Calculated properties

r²SCAN gives Y2Pd in I4/mcm a shear modulus of elasticity of 15 GPa and an E of 43 GPa.

r²SCANh gives the manganese rhodium selenide Mn₁₁RhSe₁₂ in C2/m, no. 12 a formation energy of -0.99 eV per atom.

r²SCAN predicts that CaTi₄SiN₃ in P4/nmm, no. 129 has a formation energy of -1.49 eV per atom.

r²SCAN+rVV10 predicts that BeSi₄Te in P3m1, no. 156 has a ρ_calc of 3.31 g cm⁻³, a formation energy ΔEcp relative to the most competing phases of 122 meV per atom and a cohesive energy of 4.31 eV per atom.